DFT results

r2SCAN run on InGaZnO4 in the amorphous phase, O atom (neighbours Ga at 1.82 Å (which has 4 O), Zn at 1.92 Å (3 O), Zn at 2.11 Å (6 O), Zn at 2.14 Å (5 O); 5.15 Å from the defect) at an O vacancy holding one H (charge 0; as H on metal; the missing O was bonded to 3 In and 1 Ga; nearest metals Ga at 1.7 Å, In at 2.0 Å, In at 2.3 Å, In at 2.5 Å and Ga at 3.4 Å) (remark: a learned potential made the glass; this form is never the stable one in HSE06) finished: net s spin on the atom (in its PAW sphere) = 0.005 electrons, net p spin on the atom (in its PAW sphere) = 0.057 electrons
LAK on r2SCAN geometries run on amorphous Ga-Zn mixed oxide with a molar Ga-to-Zn ratio of 5:1, Ga atom (neighbours O at 1.80, 1.83 and 1.84 Å; nearest metal Ga at 2.59 Å; 1.89 Å from the defect) at an O vacancy holding one H (charge 0; as H on metal; the missing O was bonded to 3 Ga; nearest metals Ga at 1.9 Å, Ga at 1.9 Å, Ga at 2.0 Å, Ga at 3.6 Å and Zn at 3.7 Å) (remark: a learned potential made the glass; this form is never the stable one in HSE06) finished: net s spin on the atom (in its PAW sphere) = 0.063 electrons, net p spin on the atom (in its PAW sphere) = 0.077 electrons, net d spin on the atom (in its PAW sphere) = 0.014 electrons
LAK on r2SCAN geometries run on amorphous In-Ga-Zn-O (In:Ga:Zn = 3:2:1), In atom (neighbours O at 2.13, 2.16, 2.16 and 2.26 Å; H at 2.32 Å; nearest metal In at 3.20 Å; 2.0 Å from the defect) at an O vacancy holding one H (charge 0; as H on metal; the missing O was bonded to 3 In; nearest metals In at 2.0 Å, In at 2.3 Å, In at 2.5 Å, In at 3.0 Å and In at 3.5 Å) (remark: a learned potential made the glass; it may ionize in a larger cell; this form is never the stable one in HSE06) finished: net s spin on the atom (in its PAW sphere) = 0.054 electrons, net p spin on the atom (in its PAW sphere) = 0.031 electrons, net d spin on the atom (in its PAW sphere) = 0.004 electrons
LAK on r2SCAN geometries run on Ga2O3 in the amorphous phase, O atom (neighbours Ga at 1.87 Å (which has 3 O), Ga at 1.95 Å (5 O), Ga at 1.95 Å (4 O); 1.91 Å from the defect) at an O vacancy holding one H (charge 0; as H on metal; the missing O was bonded to 3 Ga; nearest metals Ga at 1.2 Å, Ga at 1.8 Å, Ga at 2.5 Å, Ga at 3.1 Å and Ga at 3.2 Å) (remark: a learned potential made the glass; this form is never the stable one in HSE06) finished: net s spin on the atom (in its PAW sphere) = 0.004 electrons, net p spin on the atom (in its PAW sphere) = 0.076 electrons
HSE06 on r2SCAN geometries run on amorphous Ga-Zn oxide (Ga:Zn = 1:2), Zn atom (neighbours O at 1.96, 1.96, 2.06 and 2.07 Å; nearest metal Zn at 2.88 Å; 4.1 Å from the defect) at an O vacancy (charge +1; the missing O was bonded to 1 Ga and 3 Zn; nearest metals Ga at 1.9 Å, Zn at 2.2 Å, Zn at 2.3 Å, Zn at 2.5 Å and Zn at 3.5 Å) (remark: a learned potential made the glass; it may ionize in a larger cell; this form is never the stable one in HSE06) finished: net s spin on the atom (in its PAW sphere) = 0.003 electrons, net p spin on the atom (in its PAW sphere) = 0.001 electrons, net d spin on the atom (in its PAW sphere) = 0.000 electrons
HSE06 on r2SCAN geometries run on amorphous In-Ga-Zn-O (In:Ga:Zn = 5:1:6), O atom (neighbours Zn at 1.90 Å (which has 3 O), In at 2.18 Å (5 O), In at 2.20 Å (5 O), In at 2.39 Å (6 O); 2.73 Å from the defect) at interstitial H (charge 0; as H on metal; nearest metals Zn at 1.7 Å, Zn at 1.8 Å, Ga at 2.9 Å, In at 3.0 Å and Zn at 3.1 Å) (remark: a learned potential made the glass; the structure isn't a minimum in HSE06; this form is never the stable one in HSE06) finished: net s spin on the atom (in its PAW sphere) = 0.002 electrons, net p spin on the atom (in its PAW sphere) = 0.100 electrons
LAK on r2SCAN geometries run on amorphous In-Ga-Zn-O (In:Ga:Zn = 10:1:1), In atom (neighbours O at 2.02, 2.06, 2.07 and 2.08 Å; nearest metal In at 3.14 Å; 3.05 Å from the defect) at an O vacancy holding one H (charge 0; as H on metal; the missing O was bonded to 3 In; nearest metals In at 2.1 Å, In at 2.1 Å, In at 3.1 Å, In at 3.7 Å and Ga at 3.7 Å) (remark: a learned potential made the glass; it may ionize in a larger cell; this form is never the stable one in HSE06) finished: net s spin on the atom (in its PAW sphere) = 0.012 electrons, net p spin on the atom (in its PAW sphere) = 0.008 electrons, net d spin on the atom (in its PAW sphere) = 0.000 electrons
HSE06 on r2SCAN geometries run on amorphous In-Ga-Zn oxide (In:Ga:Zn = 1:3:6), O atom (neighbours Zn at 1.86 Å (which has 3 O), Zn at 1.88 Å (3 O), Zn at 1.97 Å (4 O); 2.98 Å from the defect) at an O vacancy (charge +1; the missing O was bonded to 4 Zn; nearest metals Zn at 1.9 Å, Zn at 2.0 Å, Zn at 2.3 Å, Zn at 2.5 Å and Zn at 2.6 Å) (remark: a learned potential made the glass; it may ionize in a larger cell; this form is never the stable one in HSE06) finished: net s spin on the atom (in its PAW sphere) = 0.007 electrons, net p spin on the atom (in its PAW sphere) = 0.030 electrons
r2SCAN run on amorphous In-Zn mixed oxide with a molar In-to-Zn ratio of 1:1, O atom (neighbours Zn at 1.94 Å (which has 4 O), Zn at 1.96 Å (4 O), Zn at 2.04 Å (4 O), Zn at 2.05 Å (4 O); H at 2.23 Å; 2.23 Å from the defect) at interstitial H (charge 0; as H on metal; nearest metals Zn at 1.7 Å, In at 2.1 Å, Zn at 2.4 Å, Zn at 2.9 Å and In at 3.0 Å) (remark: a learned potential made the glass; the structure isn't a minimum in HSE06; this form is never the stable one in HSE06) finished: net s spin on the atom (in its PAW sphere) = 0.006 electrons, net p spin on the atom (in its PAW sphere) = 0.117 electrons
LAK on r2SCAN geometries run on amorphous In-Ga mixed oxide with a molar In-to-Ga ratio of 1:5, H atom (neighbours Ga at 1.63 Å (which has 3 O), In at 2.19 Å (4 O); nearest O at 2.57 and 2.79 Å) at an O vacancy holding one H (charge 0; as H on metal; the missing O was bonded to 1 In and 2 Ga; nearest metals In at 1.9 Å, Ga at 2.0 Å, Ga at 2.3 Å, Ga at 3.2 Å and Ga at 3.6 Å) (remark: a learned potential made the glass; this form is never the stable one in HSE06) finished: net s spin on the atom (in its PAW sphere) = 0.040 electrons
HSE06 on r2SCAN geometries run on amorphous Ga-Zn mixed oxide with a molar Ga-to-Zn ratio of 1:5, Ga atom (neighbours O at 1.84, 1.85 and 1.88 Å; nearest metal Zn at 2.83 Å; 1.7 Å from the defect) with the most spin in its sphere at an O vacancy holding one H (charge 0; as H on metal; the missing O was bonded to 1 Ga and 3 Zn; nearest metals Ga at 1.7 Å, Zn at 2.0 Å, Zn at 2.0 Å, Zn at 2.2 Å and Zn at 3.1 Å) (remark: a learned potential made the glass; this form is never the stable one in HSE06) finished: net s spin on the atom (in its PAW sphere) = 0.085 electrons, net p spin on the atom (in its PAW sphere) = 0.102 electrons, net d spin on the atom (in its PAW sphere) = 0.013 electrons
HSE06 on r2SCAN geometries run on amorphous In-Ga-Zn oxide (In:Ga:Zn = 1:3:2), In atom (neighbours O at 2.07, 2.15, 2.21, 2.23 and 2.24 Å; nearest metal Zn at 3.16 Å; 5.44 Å from the defect) at an O vacancy (charge +1; the missing O was bonded to 1 In, 1 Ga and 1 Zn; nearest metals In at 2.3 Å, Zn at 2.3 Å, Ga at 2.6 Å, Zn at 3.2 Å and Ga at 3.6 Å) (remark: a learned potential made the glass; it may ionize in a larger cell; this form is never the stable one in HSE06) finished: net s spin on the atom (in its PAW sphere) = 0.003 electrons, net p spin on the atom (in its PAW sphere) = 0.000 electrons, net d spin on the atom (in its PAW sphere) = 0.000 electrons
LAK on r2SCAN geometries run on amorphous In-Ga mixed oxide with a molar In-to-Ga ratio of 3:1, O atom (neighbours Ga at 2.02 Å (which has 4 O), In at 2.16 Å (5 O), In at 2.22 Å (5 O), In at 2.26 Å (5 O); 2.65 Å from the defect) at an O vacancy (charge +1; the missing O was bonded to 4 In; nearest metals In at 2.2 Å, In at 2.3 Å, In at 2.3 Å, In at 2.4 Å and In at 3.6 Å) (remark: a learned potential made the glass; it may ionize in a larger cell; this form is never the stable one in HSE06) finished: net s spin on the atom (in its PAW sphere) = 0.007 electrons, net p spin on the atom (in its PAW sphere) = 0.037 electrons
r2SCAN run on amorphous In-Ga mixed oxide with a molar In-to-Ga ratio of 2:1, In atom (neighbours O at 2.08, 2.11, 2.14, 2.29 and 2.31 Å; nearest metal In at 3.06 Å; 2.13 Å from the defect) at an O vacancy (charge +1; the missing O was bonded to 4 In; nearest metals In at 1.9 Å, In at 2.1 Å, In at 2.3 Å, In at 2.5 Å and Ga at 3.4 Å) (remark: a learned potential made the glass; it may ionize in a larger cell; this form is never the stable one in HSE06) finished: net s spin on the atom (in its PAW sphere) = 0.032 electrons, net p spin on the atom (in its PAW sphere) = 0.026 electrons, net d spin on the atom (in its PAW sphere) = 0.008 electrons
HSE06 on r2SCAN geometries run on amorphous In-Zn mixed oxide with a molar In-to-Zn ratio of 1:3, In atom (neighbours O at 2.07, 2.08, 2.15, 2.17 and 2.31 Å; nearest metal Zn at 2.92 Å; 3.84 Å from the defect) at an O vacancy (charge +1; the missing O was bonded to 2 In and 2 Zn; nearest metals In at 1.8 Å, In at 2.3 Å, Zn at 2.5 Å, Zn at 2.9 Å and Zn at 2.9 Å) (remark: a learned potential made the glass; it may ionize in a larger cell; this form is never the stable one in HSE06) finished: net s spin on the atom (in its PAW sphere) = 0.004 electrons, net p spin on the atom (in its PAW sphere) = 0.000 electrons, net d spin on the atom (in its PAW sphere) = 0.000 electrons
HSE06 on r2SCAN geometries run on amorphous In-Ga-Zn-O (In:Ga:Zn = 1:2:1), In atom (neighbours O at 2.08, 2.20, 2.23 and 2.31 Å; nearest metal Ga at 2.91 Å; 1.47 Å from the defect) with the most spin in its sphere at an O vacancy holding one H (charge 0; as H on metal; the missing O was bonded to 1 In and 2 Ga; nearest metals In at 1.5 Å, Ga at 1.8 Å, Zn at 2.3 Å, Ga at 2.8 Å and Zn at 3.7 Å) (remark: a learned potential made the glass; this form is never the stable one in HSE06) finished: net s spin on the atom (in its PAW sphere) = 0.116 electrons, net p spin on the atom (in its PAW sphere) = 0.076 electrons, net d spin on the atom (in its PAW sphere) = 0.008 electrons